DFT results

HCN adsorbed on the Al-terminated NiAl(100) surface was studied in detailed balance with unit sticking on RPBE//rev-vdW-DF2 (remark: the same calculation in rev-vdW-DF2 missed its lab check on binding energies), where its log10 k_des (s⁻¹) at 200 °C equals -0.7, its log10 k_des (s⁻¹) at 300 °C equals 2.4 and its log10 k_des (s⁻¹) at 400 °C equals 4.6.